Ti<sub>4</sub>Ta<sub>2</sub>C<sub>3</sub>P<sub>3</sub> (space group #15) was studied in r2SCAN, where its electronic density of states at the Fermi level N(E<sub>F</sub>) equals 0.29 per eV per atom.
BaCa2Al9 (space group R-3m) was studied in r2SCAN, where its electronic density of states at the Fermi level N(E<sub>F</sub>) equals 0.46 per eV per atom.